{"compound": "CeN₂Sc", "space_group": "R3̄m", "method": "r2SCAN", "net magnetization [μB/atom]": 0.00}
{"compound": "Ag₄Mn₃O₈", "space_group": "P4₁32", "method": "r2SCAN+U", "remark": "the magnetic order is undecided", "net magnetization [μB/atom]": 0.60}
{"compound": "H₂O₂Zn", "space_group": "Cmc2₁", "method": "r2SCAN+rVV10", "net magnetization [μB/atom]": 0.00}
{"compound": "Fe₂O₅Pb₂", "space_group": "P4mm", "method": "r2SCAN+U", "net magnetization [μB/atom]": 0.00}
{"compound": "Ni₉Ta₂Zn", "space_group": "R3̄m", "method": "r2SCAN", "net magnetization [μB/atom]": 0.00}
{"compound": "AlIn₆Tb", "space_group": "Fm3̄m", "method": "r2SCAN", "remark": "4f moments left out", "net magnetization [μB/atom]": 0.00}
{"compound": "CsNb3S6", "space_group": "P-62m", "method": "r2SCAN", "net magnetization [μB/atom]": 0.07}
{"compound": "RbAgO2", "space_group": "Cmcm", "method": "r2SCAN+rVV10", "net magnetization [μB/atom]": 0.00}